Computed values

## amorphous Al2O3 with 7.2 OH/nm², reaction O-H* + BuCCH → O-(BuCCH·H)* (BuCCH = 1-hexyne), 1.11 nm² of surface per supercell
ωB97M-V//r2SCAN+rVV10 results
remark: r2SCAN+rVV10 missed its lab check on barriers; includes a surface proton's move; one patch of a glass that a learned potential made; other bonds change too; the slab has a lower form
E_TS − E_IS, with the adsorbed state as initial state (IS): 1.71 eV